Computed values

With r²SCAN with half a core hole, we obtain for an O atom (of a hydroxyl; neighbours Zn at 2.13 Å (which has 5 O), In at 2.21 Å (5 O), In at 2.49 Å (6 O); H at 0.970 Å; 0.97 Å from the defect) at interstitial H (charge +1; as a hydroxyl; nearest metals Zn at 2.4 Å, Zn at 2.5 Å, In at 2.6 Å, In at 2.8 Å and Ga at 3.3 Å) in melt-quenched amorphous InGaZnO4 (quench rate 3 K/ps) (remark: such values missed their lab check; a learned potential made the glass) a shift of the onset of the O K-edge absorption (relative to the same atom without the defect) of 2.15 eV and a shift of the centroid of the O K-edge absorption (relative to the same atom without the defect) of 1.27 eV.